* BaPdF₄ (#140), element: F: r2SCAN-L d⟨σ_iso(¹⁹F)⟩/d(ΔV/V) 2.77 ppm per %, largest span Ω of the ¹⁹F magnetic shielding tensor 541 ppm